First-principles data

When an O atom (bonded to 1 In and 2 Ga; to 1 In and 3 Ga without the defect; 3.19 Å from the defect) at an O vacancy (charge 0; the missing O was bonded to 1 In, 1 Ga and 1 Zn; nearest metals Ga at 1.5 Å, In at 1.6 Å, Zn at 2.2 Å, Ga at 3.3 Å and Ga at 3.6 Å) in amorphous oxide with a metal composition of In:Ga:Zn = 1:4:1 is calculated with DFT-r2SCAN (remark: such values missed their lab check; a learned potential made the glass), the quadrupole coupling C_Q of ¹⁷O is 3.57 MHz and the field-gradient asymmetry η is 0.42. When an O atom (of a hydroxyl; neighbours Ga at 1.91 Å (which has 3 O), Zn at 1.98 Å (4 O); H at 0.966 Å; 0.97 Å from the defect) at interstitial H (charge -1; as a hydroxyl; nearest metals Zn at 2.3 Å, Ga at 2.5 Å, Ga at 3.1 Å, Zn at 3.4 Å and Ga at 3.4 Å) in amorphous gallium-zinc oxide (2:1 Ga:Zn) is calculated with HSE06 on r²SCAN geometries (remark: such values missed their lab check; a learned potential made the glass; metals trap two of the electrons; the sign means little, as η is near 1), the quadrupole coupling C_Q of ¹⁷O is 6.80 MHz and the field-gradient asymmetry η is 0.98.